r²SCAN run on orthorhombic Y5Ga6 [Cmmm] finished: average volume per atom = 23.1 Å³ per atom
r²SCAN run on orthorhombic Y5AsSe4 [Immm] finished: average volume per atom = 24.0 Å³ per atom